Calculated properties

crystal; space group; case; theory; remark; result
rhombohedral Cr3S4; No. 148; at a pressure of 8 GPa; PBEsol+DMFT; -; "maximum PM-phase persistent d-shell moment 0.268 μB; maximum short-time (τ = 0) d-shell moment 1.944 μB; ratio of the quasiparticle effective mass to the band mass 1.255"
tetragonal LaY2Co2B2O3; No. 139; -; PBEsol+DMFT; -; "maximum PM-phase persistent d-shell moment 0.000 μB; maximum short-time (τ = 0) d-shell moment 1.333 μB; ratio of the quasiparticle effective mass to the band mass 1.095"
L12-ordered CoPt3; -; +1% biaxial strain parallel to (110); PBEsol+DMFT; -; "maximum PM-phase persistent d-shell moment 1.694 μB; maximum short-time (τ = 0) d-shell moment 1.949 μB; ratio of the quasiparticle effective mass to the band mass 3.512"
Sc2MnRh3; Cmmm; -; PBEsol+DMFT; -; "maximum PM-phase persistent d-shell moment 3.941 μB; maximum short-time (τ = 0) d-shell moment 4.044 μB"
tetragonal LaNiAs2; No. 129; +2% biaxial strain parallel to (001); PBEsol+DMFT; -; "maximum PM-phase persistent d-shell moment 0.081 μB; maximum short-time (τ = 0) d-shell moment 0.999 μB; ratio of the quasiparticle effective mass to the band mass 1.184"
monoclinic AlNbO4; C2/m; +4.5% shear strain between [100] and [010]; PBEsol+DMFT; -; "maximum PM-phase persistent d-shell moment 0.000 μB; maximum short-time (τ = 0) d-shell moment 1.372 μB"
tetragonal Ba2CuO2Cl2; No. 139; -; PBEsol+DMFT; -; "maximum PM-phase persistent d-shell moment 0.827 μB; maximum short-time (τ = 0) d-shell moment 0.928 μB"
tetragonal TiPtGe; No. 129; -; PBEsol+DMFT; -; "maximum PM-phase persistent d-shell moment 0.041 μB; maximum short-time (τ = 0) d-shell moment 1.563 μB; ratio of the quasiparticle effective mass to the band mass 1.081"
MoFe2AuN; P4/mmm; -; PBEsol+DMFT; -; "maximum PM-phase persistent d-shell moment 1.661 μB; maximum short-time (τ = 0) d-shell moment 2.309 μB; ratio of the quasiparticle effective mass to the band mass 3.723"
orthorhombic Pt2Pd3Ni3; No. 47; -; PBEsol+DMFT; -; "maximum PM-phase persistent d-shell moment 0.529 μB; maximum short-time (τ = 0) d-shell moment 1.069 μB; ratio of the quasiparticle effective mass to the band mass 1.836"
Co4InSn2Sb; I4/mmm; -; PBEsol+DMFT; -; "maximum PM-phase persistent d-shell moment 0.202 μB; maximum short-time (τ = 0) d-shell moment 1.344 μB; ratio of the quasiparticle effective mass to the band mass 1.419"
Cr3Al2B2; Cmmm; +2% biaxial strain in the (001) plane; PBEsol+DMFT; not the ground state; "maximum PM-phase persistent d-shell moment 2.624 μB; maximum short-time (τ = 0) d-shell moment 3.076 μB"
orthorhombic ScMoFe; No. 74; -; PBEsol+DMFT; -; "maximum PM-phase persistent d-shell moment 0.566 μB; maximum short-time (τ = 0) d-shell moment 1.896 μB; ratio of the quasiparticle effective mass to the band mass 1.532"
Y3Fe3Sn; Cmcm; -; PBEsol+DMFT; -; "maximum PM-phase persistent d-shell moment 0.715 μB; maximum short-time (τ = 0) d-shell moment 1.914 μB; ratio of the quasiparticle effective mass to the band mass 1.707"
rhombohedral Co3PtCu; No. 160; at a pressure of 7.5 GPa; PBEsol+DMFT; -; "maximum PM-phase persistent d-shell moment 1.181 μB; maximum short-time (τ = 0) d-shell moment 1.736 μB; ratio of the quasiparticle effective mass to the band mass 2.692"
tetragonal FeRh7; No. 139; -; PBEsol+DMFT; -; "maximum PM-phase persistent d-shell moment 2.245 μB; maximum short-time (τ = 0) d-shell moment 2.664 μB"
tetragonal PdIn2Br4Cl2; No. 139; -; PBEsol+DMFT; -; "maximum PM-phase persistent d-shell moment 0.038 μB; maximum short-time (τ = 0) d-shell moment 1.021 μB; ratio of the quasiparticle effective mass to the band mass 1.021"
tetragonal La5CoSn; No. 123; -3.6% biaxial strain parallel to (001); PBEsol+DMFT; -; "maximum PM-phase persistent d-shell moment 0.167 μB; maximum short-time (τ = 0) d-shell moment 1.481 μB; ratio of the quasiparticle effective mass to the band mass 1.052"
Mn7Pd9; I4/mmm; -; PBEsol+DMFT; -; "maximum PM-phase persistent d-shell moment 4.029 μB; maximum short-time (τ = 0) d-shell moment 4.108 μB"
orthorhombic Zr6TiV3Ag2; No. 25; -; PBEsol+DMFT; -; "maximum PM-phase persistent d-shell moment 1.127 μB; maximum short-time (τ = 0) d-shell moment 2.204 μB; ratio of the quasiparticle effective mass to the band mass 1.613"
orthorhombic Ru2In3Pb; No. 69; -; PBEsol+DMFT; -; "maximum PM-phase persistent d-shell moment 0.095 μB; maximum short-time (τ = 0) d-shell moment 1.457 μB; ratio of the quasiparticle effective mass to the band mass 1.126"
orthorhombic RuNb3CrN5; No. 44; -; PBEsol+DMFT; -; "maximum PM-phase persistent d-shell moment 2.847 μB; maximum short-time (τ = 0) d-shell moment 3.097 μB"
orthorhombic MnSn2TaO8; No. 65; -; PBEsol+DMFT; -; "maximum PM-phase persistent d-shell moment 3.921 μB; maximum short-time (τ = 0) d-shell moment 3.992 μB"
orthorhombic Ru3NiAl4; No. 65; under uniaxial strain of -0.8% in the [001] direction; PBEsol+DMFT; -; "maximum PM-phase persistent d-shell moment 0.069 μB; maximum short-time (τ = 0) d-shell moment 1.367 μB; ratio of the quasiparticle effective mass to the band mass 1.164"